Q: What does GW (G0W0 from r2SCAN) give for N_O (site 8 of 8) in Nb1 O10 Ta3 (Cm, No. 8) (doped with 10% nitrogen)?
A: The theoretical largest spacing between adjacent energy levels near the Fermi level is 2.314 eV and the theoretical HOMO-LUMO gap is 2.314 eV.